We ran ωB97M-V/SMD//B3LYP-D4 on the second intermediate in the aqueous cleavage of the Zn-O bond of Zn(OH)(H2O)2-OZn(OH)(H2O)2 (a cluster model of an oxide of In, Ga, Zn or Sn, such as IGZO or ITO) by HF2⁻ (3 further explicit waters, etchant at 1 mol/L, a path on which the metal first binds the new group; at this point: with the bond whole and a new group other than water on the metal) and found that its Wiberg bond order (WBO) of the zinc–oxygen bond to the leaving group is 0.18, its IAO atomic charge at the Zn centre is 1.56 e and its leaving-oxygen IAO charge is -1.18 e.